First-principles data

GeSi2N4 (space group P21/m, No. 11) | GGA-PBE | calculated bandgap 3.58 eV
VOClBr (space group Imm2, No. 44), 2D slab, thickness 1 layer | vdW-DF-C09 | average DOS within approximately ±0.2 eV of the Fermi level 0.437 states/eV per atom | spin polarization around the Fermi energy 99.83 % | largest atomic spin magnetic moment 1.091 μ_B
ordered GaP0.5As0.5 (space group P3m1, No. 156), (11-20) slab, 7.8 Å thick film | HSE06@PBE | ionization potential (IP) 5.72 eV
ordered Sn0.5Si0.5O2 (space group I41/amd, No. 141), (110) slab, 9.3 Å thick film | PBE+D3(BJ) (remark: doubtful: it includes the strain energy of another functional's geometry) | surface formation energy 1.33 J/m^2
3R-WS2 (space group R3m, No. 160), 2D slab, thickness 1 layer | HSE | electron affinity (EA) 3.64 eV
Sc2AlN3 (space group P2/m, No. 10) | SevenNet-l3i5 (machine-learned potential) | formation energy -1.59 eV atom⁻¹
Ti3NbCN3 (space group Cm, No. 8) | GGA-PBEsol | K_0 298 GPa
ordered Ga0.75In0.25P (space group Cm, No. 8) | PET-OMAD-S (machine-learned potential) | atomic volume 21.4 Å3/atom
GaVC2 (space group R3m, No. 160), (11-20) slab, 9.8 Å thick film | DFT-LDA | calculated E_g (direct) 0.683 eV
θ-CuGa2, (001) slab, 11.5 Å thick film | PW91 (remark: doubtful: it includes the strain energy of another functional's geometry) | surface formation energy 0.77 J/m^2
LaNi2Ge2 (space group I4/mmm, No. 139), (100) slab, 8.3 Å thick film | GGA-PBEsol | surface formation energy 1.41 J/m^2
ordered Cd0.5Hg0.5S (space group Pmn21, No. 31), (110) slab, 14.6 Å thick film | HSE06@PBE | electron affinity (EA) 4.65 eV
ordered In0.5Al0.5N (space group R-3m, No. 166), neutral missing indium atom, calculated in a cell of 28 atoms | GGA-PBEsol (remark: doubtful) | total spin moment m_s of the cell 1.084 μ_B
ZrTi5N6 (space group C2/m, No. 12), neutral zirconium antisite on the titanium site (site 1 of 3), 24-atom cell, chemical potentials of the pure elements | MACE-MPA-0 (machine-learned potential) | energy of formation 0.28 eV
Ge2BiSbTe2Se3 (space group Cm, No. 8) | GGA-PBE | formation energy -0.18 eV atom⁻¹
ordered Si2.5Ge0.5C2 (space group Cm, No. 8), neutral missing silicon atom (next to 3 C), calculated in a cell of 30 atoms | GGA-PBE | mean outward NN displacement Δr around the defect 0.042 Å | largest displacement magnitude among host-lattice atoms 1.929 Å
chalcopyrite-type ZnGeP2, arsenic-on-phosphorus substitution, 1 out of 16 | PET-MAD-S 1.6+D3(BJ) (machine-learned potential) | energy of substitution 0.17 eV
ordered SnSe1.5S0.5, gallium-on-tin substitution (next to 6 Se) in a sheet, 1 out of 12 | GGA-PBEsol | workfunction 6.24 eV
ordered Ga0.8Al0.2As (space group R3m, No. 160), (11-20) slab, 6.1 Å thick film | r²SCAN | electron affinity (EA) 4.75 eV
HfTiC (space group R3m), (11-20) surface, 4.8 Å film | DFT-LDA (remark: doubtful: it includes the strain energy of another functional's geometry) | surface formation energy 3.26 J/m^2
Mn2GaB (space group Pmn21, No. 31) | GGA-PBEsol | net spin moment 0.95 μB per atom
CsKMnH6 (space group F-43m, No. 216) | GGA-PBEsol (remark: doubtful) | hole eff. mass (directional harmonic avg.) 1.726 mₑ
YRe2SiC (space group Cmcm, No. 63) | rev-vdW-DF2 | atomic volume 15.5 Å3/atom
Mg2SO (space group P4/mmm, No. 123) | SevenNet-l3i5 (machine-learned potential) | atomic volume 13.8 Å3/atom
Co2NiSi6 (space group Immm, No. 71), (100) slab, 5.6 Å thick film | GGA-PBE (remark: doubtful: it includes the strain energy of another functional's geometry) | surface formation energy 1.65 J/m^2
Hf4Zr6AlVN12 (space group C2) | r²SCAN | average DOS within approximately ±0.4 eV of the Fermi level 0.292 states/eV per atom | spin polarization around the Fermi energy 14.64 % | largest atomic spin magnetic moment 1.716 μ_B
PbSb2O6-type CaSb2O6 (space group P-31m, No. 162) | PBEsol+D3(BJ) | calculated E_g (direct) 3.293 eV
Si-I, (111) slab, H-terminated 9.5 Å slab | GGA-PBEsol | calculated bandgap 1.21 eV [experiment: bulk Si (diamond structure, Fd-3m): band gap 1.12 eV]
VPtSi (space group F-43m, No. 216) | GGA-PBEsol | average DOS within approximately ±0.4 eV of the Fermi level 0.891 states/eV per atom | spin polarization around the Fermi energy 79.18 % | largest atomic spin magnetic moment 0.975 μ_B
2H-WTe2, 2D slab, 3-layer slab | rev-vdW-DF2 | calculated bandgap 0.89 eV [experiment: WTe2 (1T'): band gap 0.06 eV (monolayer, film, epitaxial, approximate, spin-orbit gap, STS and ARPES)]
ordered Hf0.5Zr0.5SeTe (space group P2/m, No. 10), 2D slab, 2-layer slab | rev-vdW-DF2 | average DOS within approximately ±0.2 eV of the Fermi level 0.122 states/eV per atom
Pt2Ag2MgPb (space group Imm2, No. 44) | WC | average DOS within approximately ±0.4 eV of the Fermi level 0.380 states/eV per atom